DFT results

r²SCAN predicts that Ga-doped Zn2SnO4 (P4122) with 3.12% of the Zn sites substituted (7.7×10²⁰ cm⁻³) (periodic array of neutral dopants, site beside 6 O, at the undoped r2SCAN lattice, site symmetry 2) (remark: not checked against measurements; another form is close in energy, and other methods may prefer it) has an average distance from Ga to its nearest neighbors of 2.020 Å, a shortest nearest-neighbour bond length at the gallium atom of 1.967 Å, a longest bond distance from Ga to its first coordination shell of 2.087 Å, a Ga off-center displacement of 0.04 Å, an average first-shell distance around the replaced atom in the undoped lattice of 2.123 Å and a mean linear eigenstrain of the cell of 0.090 %.